Calculated properties

CaB$_2$O$_4$(001)/CaSe(100) stack, lattice match 2 by r²SCAN+rVV10 → ideal work of separation (W$_{sep}$) 0.575 J m-2, shortest interatomic distance across the interface 2.36 angstrom, dipole potential step across the interface -0.336 eV
TiSi(110)/Bi$_4$Si$_3$O$_{12}$(110) stack by r²SCAN+rVV10 (remark: this method failed a lab check: work of separation) → ideal work of separation (W$_{sep}$) 1.72 J m-2